Computed values

At the rSCAN level, Hf2S (P63/mmc) (+1.2% biaxial strain in the (10-10) plane) (remark: doubtful) shows an electronic DOS in a window of about ±0.2 eV centered on the Fermi energy of 0.460 states/eV per atom.

According to vdW-DF3-opt2, Si₅C (#119) has an electronic DOS in a window of about ±0.2 eV centered on the Fermi energy of 0.050 states/eV per atom.

At the PBEsol level, InGaAl₂Sb₃As (#8) (remark: doubtful) shows an average electron effective mass of 0.05 m₀.

At the LDA level, CrIrTe (#63) shows an electronic DOS in a window of about ±0.2 eV centered on the Fermi energy of 0.407 states/eV per atom.

At the r2SCAN level, InAu2Al (P4/mmm) shows a density of 12.13 g/cm^3, a mean nearest-neighbour distance of 2.898 Å, a lattice parameter along the a axis of 4.429 Å, a cell length c of 3.740 Å and an average distance from the In site to its 8 nearest neighbors of 2.898 Å.

At the PBEsol level, Mg₃SSeTe (#8) shows a bulk modulus B0 of 46 GPa.

At the HSE12s level, SrIrRhB₂ (#119) shows a lowest Γ-point phonon frequency excluding acoustic modes (imaginary reported as negative) of 95.89 1/cm.

At the PBEsol level, BaSrFe₂Rh₂P₄ (#21) shows an average volume per atom of 17.7 Å³/atom.

At the r2SCAN level, RbCd₄P₂As (#166) (+1.5% biaxial strain in the (0001) plane) shows a lowest Γ-point phonon frequency excluding acoustic modes (imaginary reported as negative) of 35.66 1/cm.

According to HISS, RuPtZnAl (#216) has a second-order elastic constant C44 of 133.3 GPa, a ν_VRH of 0.264, a longitudinal wave velocity of the polycrystalline aggregate of 5.692 km s⁻¹, a polycrystalline transverse sound velocity of 3.223 km s⁻¹ and a θD from elastic constants of 449.2 K.

According to RS-DDH, MgCd₂SeSTe (#8) (+1% biaxial strain in the (001) plane) has a calculated Eg of 2.17 eV.

At the PBEsol level, BaCaAuGa (#160) (on the lattice of BaCaIrGa) shows an electron-phonon resistivity at 300 K of 91.8 micro-ohm cm.

According to r2SCAN, Ga₃AlP₂Sb₂ (#160) (-1.2% uniaxial strain along [11-20]) has a lattice parameter along the a axis of 4.112 Å, a cell length c of 40.37 Å, a density of 4.602 g/cm^3, a mean nearest-neighbour distance of 2.455 Å, a shortest Ga–X distance (X in the first shell) of 2.368 Å and a longest center-to-vertex distance in the Ga coordination polyhedron of 2.654 Å.

At the mBEEF level, CsScCdF₆ (#149) shows a calculated minimum vertical band gap of 5.878 eV.

At the rev-vdW-DF2 level, NbTa₂Mo (#225) shows a bulk modulus B0 of 215 GPa.

At the r2SCAN level, Ti4GaIn (P-6m2) shows a lowest Γ-point phonon frequency excluding acoustic modes (imaginary reported as negative) of 75.26 1/cm.

According to PBEsol, NiNb₂O₆ (#12) (remark: doubtful) has a reciprocal of the direction-averaged inverse hole effective mass of 1.358 m₀.

At the r2SCAN level, NbAg₄ (#87) (-1% biaxial strain in the (001) plane) shows an average volume per atom of 17.2 Å³/atom.

At the evGW0@r2SCAN level, In₄Ga₂P₃As₃ (#156) (at 3 GPa) shows a calculated minimum vertical band gap of 1.074 eV.

According to PET-OMAD-S (machine-learned potential), ZnGa₄P₄S (#160) has a bulk modulus B0 of 77 GPa.

According to optPBE-vdW, PdGeS₄ (#10) has an average electron effective mass of 0.38 m₀.

According to r2SCAN, Cs₃Au₃P₂ (#166) (+2.25% uniaxial strain along [11-20]) has a total energy per atom referenced to zero strain of 0.768 meV per atom and a stress along the uniaxial loading direction (positive for tension) of 0.333 GPa.

At the r2SCAN level, Ni3Si (Pm-3m) (+2.25% shear strain between [110] and [001]) (remark: without LO-TO splitting) shows a highest Γ-point phonon frequency of 343 1/cm.

At the r2SCAN+rVV10 level, SrAg₂PbCl₆ (#148) (remark: doubtful) shows a reciprocal of the direction-averaged inverse hole effective mass of 2.355 m₀.

According to SevenNet-0 (machine-learned potential), TaRu5Si4 (P4/mmm) (remark: without LO-TO splitting) has a highest Γ-point phonon frequency of 354 1/cm.

At the PBEsol level, CoNi₂Mn (#166) shows a bulk modulus B0 of 251 GPa.

According to r2SCAN, In₂AuAg (#225) has a density of 10.73 g/cm^3, a mean nearest-neighbour distance of 2.995 Å, a lattice parameter along the a axis of 6.916 Å and an average distance from the In site to its 8 nearest neighbors of 2.995 Å.

According to PBEsol, Cs4HFBr2 (P2/m) has an average volume per atom of 36.4 Å³/atom.

According to r2SCAN, CuMg₂As₂O₈ (#2) has a largest local magnetic moment (spin contribution) of 0.700 μ_B.

At the AM05+SOC level, VHfS₄ (#187) (on the lattice of WHfS4) shows an electronic DOS in a window of about ±0.2 eV centered on the Fermi energy of 0.353 states/eV per atom, a largest local magnetic moment (spin contribution) of 0.779 μ_B and a maximum absolute m_orb over all atomic sites of 0.005 μ_B.

According to MACE-MPA-0 (machine-learned potential), ZnSi (#166) has a lowest Γ-point phonon frequency excluding acoustic modes (imaginary reported as negative) of -64.82 1/cm.

According to r2SCAN, RbMgBi (P4/nmm) (-2.25% biaxial strain in the (110) plane, other dimensions held) (remark: without LO-TO splitting) has a highest Γ-point phonon frequency of 252 1/cm.